crystal; symmetry; method; formation energy [eV/atom]
ScCuGe; P-62m; r2SCAN; -0.71
CsRbMgCd2Te4; P212121; r²SCAN+rVV10; -0.90
Ca2RhO4; Cmce; r2SCAN; -2.25
CdZn3(CN2)4; C222; r²SCAN+rVV10; -0.11